1. TiAl₃(112) deposited on CaPtO₃(110), coincidence cell 2: r2SCAN+rVV10 (remark: this method failed a lab check: work of separation) work of separation per unit area 4.17 J m-2
2. Ca₃SiO(100) on top of Mg₂Si(110), coincidence cell 2: r2SCAN+rVV10 with HSE06 band edges E_v(Ca₃SiO) - E_v(Mg₂Si) 0.864 eV, E_c(Ca₃SiO) - E_c(Mg₂Si) 0.880 eV
3. Al₀.₈₇₅Ga₀.₁₂₅P₀.₅Sb₀.₅/AlGaAs (93.75% Al), (001) orientation, at the in-plane lattice constant of Al₀.₈₇₅Ga₀.₁₂₅P₀.₅Sb₀.₅: HSE06 with spin–orbit coupling E_c(Al₀.₉₃₇₅Ga₀.₀₆₂₅As) - E_c(Al₀.₈₇₅Ga₀.₁₂₅P₀.₅Sb₀.₅) -0.0344 eV, E_v(Al₀.₈₇₅Ga₀.₁₂₅P₀.₅Sb₀.₅) - E_v(Al₀.₉₃₇₅Ga₀.₀₆₂₅As) 0.331 eV, theoretical band gap of Al₀.₈₇₅Ga₀.₁₂₅P₀.₅Sb₀.₅ 1.46 eV, theoretical band gap of Al₀.₉₃₇₅Ga₀.₀₆₂₅As 1.75 eV
4. PrH₂(111) deposited on KPrTe₂(101̄1), coincidence cell 4: r2SCAN+rVV10 (remark: this method failed a lab check: work of separation) work of separation per unit area 0.560 J m-2
5. Pnma Na2S5(110) on P42/mnm SnO2(100): r2SCAN+rVV10 with HSE06 band edges E_v(Na₂S₅) - E_v(SnO₂) 2.47 eV, E_c(Na₂S₅) - E_c(SnO₂) 2.40 eV
6. ZnPS₃/PtSeS vdW heterojunction: HSE06 with r2SCAN's spin-orbit shift theoretical band gap of PtSeS 2.11 eV, theoretical band gap of ZnPS₃ 3.43 eV
7. Ca₂O₈Sn₃ (space group R3̄m, rhombohedral): HSE06 theoretical lowest direct bandgap 4.32 eV
8. As₂Te₃(001) on top of hexagonal Si₃N₄(101̄0): r2SCAN+rVV10 with HSE06 band edges E_v(As₂Te₃) - E_v(Si₃N₄) 1.95 eV, E_c(As₂Te₃) - E_c(Si₃N₄) -3.17 eV